Calculated properties

## amorphous Ru₅₀Zr₅₀ with one Zr atom replaced by Ti, site average
r2SCAN results
remark: this method missed its lab check; a learned potential made the glass; only 1 site gave a value; sites were chosen for an easy hop of the host's atom
vacancy-mechanism activation energy referenced to Zr self-diffusion, ΔE_m − E_b with E_b positive for attraction: 0.23 eV